Calculated properties

vdW-DF3-opt2 run on Ge4RuP4 [P1], +1.5% biaxial strain in the (001) plane finished: cell volume per atom = 18.6 Å³/atom